Task: estimate the DFT (r2SCAN) result for Sc at the Σ11 (113)[1-10] symmetric tilt grain boundary in fcc Ir (most stable site, one solute atom per 0.86 nm²).
Answer: distance from the Sc solute to the nearest Ir atom 2.75 Å, Bader partial charge of the Sc impurity atom 1.63 e and site volume of the Sc solute from Voronoi tessellation 15.5 Å3